Calculated properties

r²SCAN+rVV10 with HSE06 band edges run on massicot (lead(II) oxide), La substitutional on Pb finished: transition level ε(0/1+) measured from the VBM = 2.95 eV, transition level ε(0/1+) measured down from the CBM = 0.00 eV
r²SCAN with HSE06 band edges run on GaAl3N4 (Cm), interstitial H finished: transition level ε(1-/1+) measured from the VBM = 2.97 eV, transition level ε(1-/1+) measured down from the CBM = 1.92 eV